r²SCAN run on (10-1)-oriented Sc5S6 surface [C2/m], top layer Sc5S6, then Sc5S6 finished: surface formation energy = 0.6 J/m^2
HSE run on AgSnO(AsO4) [C2/c], (11-1) surface, ending in O over Sn, from the bulk band edges finished: ionization energy = 7.2 eV
r²SCAN run on (011)-oriented Ag2La surface [Imma], top layer Ag, then LaAg finished: surface formation energy = 0.9 J/m^2
HSE run on BeZnSi2As4 [I-4], (001) surface, ending in half a plane of As over ZnSi, from the bulk band edges finished: ionization energy = 5.7 eV